First-principles data

[r2SCAN+rVV10] half-monolayer (2×1) phase of O in triply coordinated sites on Mo(110), surface Mo atom (bonded to H, O and 10 Mo; 1.2 Å below the adsorbate-free surface's top heavy atom; one of 2 alike) beside reacted SiHMe3 (split into C3H9Si (on O) and H (on Mo)), adsorbed at an areal density of 0.89/nm² (remark: other products may be lower): bond length d(Mo-H) = 2.03 Å, bond length d(Mo-O) = 2.25 Å, minimum bond distance r_min(Mo–Mo) = 2.57 Å, largest bond length d(Mo–Mo) = 3.23 Å